First-principles data

the reaction cyclo[C(CHCH)CHCHCHCH]* → cyclo[C(CHC)CHCHCHCH]* + H* on Mo(110) was studied in optB88-vdW//rev-vdW-DF2 (remark: the same calculation in rev-vdW-DF2 missed its lab check), where its Ea from the adsorbed reactant equals 0.63 eV.

Within r2SCAN+rVV10//rev-vdW-DF2, the reaction RuO(EtCp)* → Ru(EtCp)* + O* on Ru(10-11) (remark: the same calculation in rev-vdW-DF2 missed its lab check) is found to have an Ea from the adsorbed reactant of 0.20 eV.

Within optB88-vdW//rev-vdW-DF2, the dissociation of adsorbed CH2CHCHCHCHCHCC into adsorbed CHCHCHCHCHCHCC and H on Cu(111) (remark: the same calculation in rev-vdW-DF2 missed its lab check) is found to have an Ea from the adsorbed reactant of 1.57 eV.

the surface reaction cyclo[CH(O)CHCHCHCH](ads) → Cp(ads) + O(ads) on Ir(111) was studied in r2SCAN+rVV10//rev-vdW-DF2 (remark: the same calculation in rev-vdW-DF2 missed its lab check), where its Ea from the adsorbed reactant equals 1.07 eV.

the dissociation of adsorbed Ta(CH3)Cl4 into adsorbed TaCl4 and CH3 on the Al-terminated Al3Ta(110) surface was studied in rev-vdW-DF2 (remark: this method missed its lab check), where its Ea from the adsorbed reactant equals 0.38 eV.

the dissociation of adsorbed CHCHCHCHCHO into adsorbed CHCHCHCHCO and H on Rh(111) was studied in optB88-vdW//rev-vdW-DF2 (remark: the same calculation in rev-vdW-DF2 missed its lab check), where its Ea from the adsorbed reactant equals 0.44 eV.

CH3CNC(CH3)NC(CH2)CH2* dissociation to CH2C(CH2)NC(CH3)NCCH2* + H* on Ni-terminated δ-Ni2Si(100) (cell axes ordered b < a < c) was studied in rev-vdW-DF2 (remark: this method missed its lab check), where its Ea from the adsorbed reactant equals 0.69 eV.

the reaction Rh(acac)2* → Rh(CH3C(O)CC(CH3)O)(acac)* + H* on Al/Rh-terminated RhAl(110) (acac: acetylacetonate) was studied in optB88-vdW//rev-vdW-DF2 (remark: the same calculation in rev-vdW-DF2 missed its lab check; the barrier may be far too high, as the path may not begin at the reactant's lowest pose), where its Ea from the adsorbed reactant equals 0.86 eV.

Within RPBE//rev-vdW-DF2, the dissociation of adsorbed CNH2 into adsorbed CNH and H on the N/Ti-terminated TiN(100) surface is found to have an Ea from the adsorbed reactant of 1.02 eV.

Within r2SCAN+rVV10//rev-vdW-DF2, the reaction Ir(Cp)* → Ir(cyclo[CCHCHCHCH])* + H* on Al/Ir-terminated IrAl(110) (remark: the same calculation in rev-vdW-DF2 missed its lab check) is found to have an Ea from the adsorbed reactant of 1.07 eV.

the reaction cyclo[CH(SiI)CHCHCHCH]* → cyclo[CH(Si)CHCHCHCH]* + I* on Si-terminated hexagonal MoSi2(10-11) was studied in r2SCAN+rVV10//rev-vdW-DF2 (remark: the same calculation in rev-vdW-DF2 missed its lab check), where its Ea from the adsorbed reactant equals 0.60 eV.

Within RPBE//rev-vdW-DF2, the dissociation of adsorbed AlClI into adsorbed AlCl and I on the Al/Co-terminated CoAl(110) surface (remark: a bond is so stretched that an adsorbate may be little more than its pieces) is found to have an Ea from the adsorbed reactant of 0.17 eV.